First-principles data

[N12] Pd4Ag [Immm, No. 71], (110) facet, film thickness 9.0 Å: electron work function = 4.85 eV